Computed values

We ran TPSSh on stannite copper cadmium germanium selenide and found that its theoretical gap between filled and empty levels is 0.542 eV.

We ran HSE06 on a bismuth-for-tin substitution in In2SnTe (space group I-42d) (site fraction 1/8) and found that its theoretical gap between filled and empty levels is 0.000 eV.

When a neutral O interstitial in Zr2SnPtSe8 (space group P3m1) (36-atom cell) is calculated with r2SCAN+D3(BJ), the theoretical gap between filled and empty levels is 0.178 eV.

When neutral antisite silver on the chromium sublattice in AgCrTiS4 (space group I212121) (28 atoms per supercell) is calculated with LDA (remark: doubtful: the moment doesn't fit the electron count, so bands are partly filled on this k-mesh), the theoretical gap between filled and empty levels is 0.000 eV.

When Cu2CdSnTe4 (space group I-42m) is calculated with HSEsol, the theoretical gap between filled and empty levels is 0.756 eV.

We ran HSE06 on Ba2UCu2S5 (space group C2/m) and found that its theoretical gap between filled and empty levels is 1.441 eV and its largest spin moment on one atom is 1.875 μB.

We ran r2SCAN+rVV10 on Cd substituting for Al in Ga5AlP2Sb4 (space group P3m1) (1 in 4) (remark: doubtful: the moment doesn't fit the electron count, so bands are partly filled on this k-mesh) and found that its theoretical gap between filled and empty levels is 0.000 eV.

When a tellurium-for-phosphorus substitution in In4PAs2Sb (space group P1) (site fraction 1/4) is calculated with BEEF-vdW, the theoretical gap between filled and empty levels is 0.000 eV.

We ran HSE06 on In6GaNAs6 (space group P1) and found that its theoretical gap between filled and empty levels is 0.028 eV.

When a neutral N vacancy (site 3 of 3) in Sc4InN5 (space group R-3m) (30-atom cell) is calculated with PBEsol, the theoretical gap between filled and empty levels is 0.000 eV.

We ran PBEsol on an iron-for-zinc substitution (site 1 of 3) in alpha-Zn3BPO7 (site fraction 1/12) and found that its theoretical gap between filled and empty levels is 0.347 eV.

When neutral antisite germanium on the tellurium sublattice (site 4 of 4) in Ge7SSe2Te4 (space group Cm) (42 atoms per supercell) is calculated with LDA (remark: doubtful), the theoretical gap between filled and empty levels is 0.000 eV.